According to r2SCAN, In<sub>2</sub>Al<sub>3</sub>AsSb<sub>4</sub> in Cm, monoclinic has a calculated E<sub>g</sub> (direct) of 0.924 eV.
At the PBEsol level, Na<sub>2</sub>AuGaF<sub>6</sub> in C2/m, monoclinic (-1% biaxial strain parallel to (100)) shows a m<sub>e</sub>* of 0.83 mₑ.
At the PET-OMat-S (machine-learned potential) level, InGeP in R3m shows a frequency of the lowest Γ-point optical mode (negative values denote imaginary frequencies) of 33.31 cm⁻¹.
According to SCAN, RaP<sub>2</sub>O<sub>6</sub> in P-31m, trigonal has an average volume per atom of 12.1 Å³/atom.
At the B3LYP level, CuTlS<sub>2</sub> in P-4m2, tetragonal shows a calculated E<sub>g</sub> (direct) of 0.373 eV.
At the MACE-MPA-0 (machine-learned potential) level, BeCdHgTe<sub>3</sub> in P3m1, trigonal shows a C<sub>44</sub> of 11.50 GPa, a VRH Poisson's ratio of 0.344, a polycrystalline longitudinal elastic wave velocity v<sub>l</sub> of 3.101 km s⁻¹, a transverse wave speed c<sub>T</sub> in a polycrystalline solid of 1.511 km s⁻¹ and an elastic Debye temperature θ<sub>D</sub> of 159.1 K.
According to PBEsol, RbVBr<sub>3</sub> in P6<sub>3</sub>/mmc, hexagonal (uniaxial strain ∥ [1-100]: +0.75%) has a highest spin magnetic moment among all atomic sites of 2.590 Bohr magnetons, a ΔE vs. the undeformed cell of 0.112 meV per atom and a σ (uniaxial, tension positive) of 0.191 GPa. Measurements on unstrained RbVBr3 (P63/mmc) find an ordered moment of 1.53 μB (for V, neutron diffraction).
At the HSE06 level, BaPd<sub>2</sub>Te<sub>4</sub> in P2<sub>1</sub>/m, monoclinic shows an average volume per atom of 31.7 Å³/atom.
According to r2SCAN+rVV10, La<sub>6</sub>Mn<sub>2</sub>InGaS<sub>14</sub> in P3, trigonal (non-spin-polarized) has a ΔE vs. FM start of 1925 meV per Mn atom.
According to MACE-MPA-0 (machine-learned potential), La<sub>2</sub>Cu<sub>2</sub>Au<sub>3</sub> in C2/m, monoclinic has a G<sub>VRH</sub> of 27.21 GPa, a VRH Young's modulus of 73.37 GPa, a VRH Poisson's ratio of 0.348, a polycrystalline longitudinal elastic wave velocity v<sub>l</sub> of 3.249 km s⁻¹, a transverse wave speed c<sub>T</sub> in a polycrystalline solid of 1.568 km s⁻¹ and an elastic Debye temperature θ<sub>D</sub> of 189.2 K.
At the r2SCAN+rVV10 level, CH<sub>7</sub>P<sub>7</sub>O<sub>4</sub> in Pc, monoclinic shows a calculated energy band gap of 1.33 eV.
At the PBEsol level, BaO6 in C2/c shows a DOS near E<sub>F</sub> (about ±0.4 eV) of 0.716 states/eV per atom.